compound, space group, case, functional, remark, result
Cu3TaSe2S2, "Cmm2, #35", at T = 600 K, r2SCAN meta-GGA, -, median MFP of heat-carrying phonons 37 nm; median v_g of heat-carrying phonons 1.9 km/s; median relaxation time of heat-carrying phonons 17 ps
BaLaF5, "P4/mmm, #123", -, r2SCAN meta-GGA, has imaginary modes, phonon ω_min (imaginary modes negative) -73 cm-1; highest phonon frequency ω_max 445 cm-1; highest LO phonon frequency at Γ 425 cm-1
YAl3N4, "Cm, #8", conduction electrons, r2SCAN+SOC, -, Seebeck coefficient α for a doping density of 1e+18/cm³ at 900 K -480 μV/K; Seebeck coefficient α for a doping density of 1e+19/cm³ at 900 K -285 μV/K; Seebeck coefficient α for a doping density of 1e+20/cm³ at 900 K -116 μV/K
BiScTeO6, P-31c, electrons, HSE06+SOC, -, Seebeck coefficient α for a doping density of 1e+18/cm³ at 900 K -661 μV/K; Seebeck coefficient α for a doping density of 1e+19/cm³ at 900 K -464 μV/K; Seebeck coefficient α for a doping density of 1e+20/cm³ at 900 K -278 μV/K; Seebeck coefficient α for a doping density of 1e+21/cm³ at 900 K -123 μV/K